Simulation summary

ZnNa₂B₆O₁₁ (space group C2/c, no. 15); r2SCAN; average volume per atom: 10.5 A^3/atom
CrCu₃Cs₂F₁₂ (space group R3̄m, no. 166); r2SCAN+U; average volume per atom: 15.6 A^3/atom
La₅LiTe₈ (space group I4̄, no. 82); r2SCAN+rVV10; average volume per atom: 31.9 A^3/atom
PdIrZr₂ (space group Amm2, no. 38); r2SCAN; average volume per atom: 18.6 A^3/atom